Computed values

compound  symmetry  theory  mean atomic volume [Å³/atom]
Ag<sub>3</sub>CrH<sub>6</sub>  C2/m, monoclinic  GAM  11.3